Calculated properties

At the RPBE on r2SCAN+rVV10 geometries level, single Ti atom on freestanding monolayer h-BN with a tetravacancy (one B and its three nearest neighbours missing) (remark: not checked against measurements; the top is a crossing of two electronic states; leaving the opening costs more; this method shows no barrier at that structure) shows a barrier to cross the sheet from its landing position of -0.07 eV.

At the r2SCAN-D4//ωB97X-D3(BJ) level, gaseous Ge(OH)(dmamp) (name: (1-dimethylamino-2-methyl-2-propoxo)(hydroxo)germanium) (remark: not checked against measurements; the ion is at best metastable; a dipole-bound anion wouldn't show in this basis) shows an adiabatic electron affinity (rearranged anion) of -0.20 eV.